Calculated properties

Crystal; Case; Functional; Remark; net growth per cycle of cobalt at a deposition temperature of 400 °C [atoms/nm²]; net growth per cycle of silicon at a deposition temperature of 400 °C [atoms/nm²]
thermal ALD of CoSi2 on Si-terminated CoSi2(111) from CoCp(CO)2, then SiCl4, then H2; doses: 10 Pa for 2 s then 100 Pa for 10 s then 100 Pa for 10 s, with 5 s purges; a mean-field microkinetic model on rev-vdW-DF2 (worse than guessing on published processes); "this model missed its lab check; growth from the precursor alone may be false; the model has no sink for the precursor's carbon, so any that stays limits growth; self-limited growth, off the film's composition, with solid C favoured"; 0.45; 0.032